| crystal | symmetry | system | method | solution energy of Cu relative to its pure element [eV] | solution energy of Cu at the solubility limit [eV] | misfit volume of Cu [Å3] | solution enthalpy difference (at saturation minus from the element) [eV] |
|---|---|---|---|---|---|---|---|
| Mo4N3 | Imm2 | dilute Cu solute | r2SCAN | 1.30 | 1.30 | -1.5 | 0.00 |
| cubic Fe3Ge | Pm-3m, no. 221 | Cu as a dilute alloying solute | r2SCAN | 0.39 | 0.39 | -5.1 | 0.00 |